DFT results

| formula | symmetry | functional | remark | energy of mixing from Sn4S5Se3 and Sn4S5Te3 in the Pm structure [meV/atom] |
|---|---|---|---|---|
| Sn4S5Te2Se | Pm | PET-OMAD-S (machine-learned potential) | doubtful: it includes the strain energy of another functional's geometry | 6.836 |